Computed values

We ran AM05 on Cd3In2GaSb3S3 (space group Cm) and found that its calculated energy gap is 0.00 eV.
When La2W4SiGe3C2 (space group I4mm) is calculated with LAK, the calculated energy gap is 0.00 eV.
We ran r2SCAN+D3(BJ) on GaAlTe3 (space group Cmc21) and found that its calculated energy gap is 1.10 eV.
When CaNiZnSi2 (space group I-4m2) is calculated with PBEsol+DMFT, the calculated energy gap is 0.00 eV.